When a (101̄2) slab of Fe₂BP₃O₁₂ in P6₃/m (outermost layer O, subsurface half a layer of O, half a layer of O, half a layer of O, P, P, Fe and 2 O) is calculated with r²SCAN+U, the Δz of surface O (positive away from the slab center) is 0.12 Å.
When the (110) surface of CaNiSi2O6 in C2/c (ending in O over Ni) is calculated with r²SCAN+U, the site-projected magnetic moment of the outermost Ni atoms is 1.64 μB.
When a (100) slab of In₂BaP₂ in P2₁/m (outermost layer In, subsurface P, from the bulk band edges) is calculated with r²SCAN+rVV10, the ionization potential (IP) is 4.5 eV.
We ran HSE06 hybrid DFT on a (011̄2) slab of ilmenite nickel titanium oxide (outermost layer O, subsurface O and NiTi, from the bulk band edges) and found that its electron affinity (EA) is 3.0 eV.